Crystal & Space group & System & Theory & Remark & Result \\
\hline
c-BN & - & nearest-neighbor S$_\text{N}$–Vac$_\text{N}$ pair, q = +1, S = 1/2, approximate Cs symmetry & DD-PBE0 on HSE06 geometries & a lower, rearranged state exists & total boron spin population 0.82 electrons; total nitrogen spin population 0.17 electrons; total sulfur spin population 0.02 electrons \\
C & Fd-3m & B on C's site next to B on C's site, charge -1, spin 1/2, about D3d symmetry & r2SCAN on HSE06 geometries & - & total boron spin population 0.60 electrons; total carbon spin population 0.40 electrons \\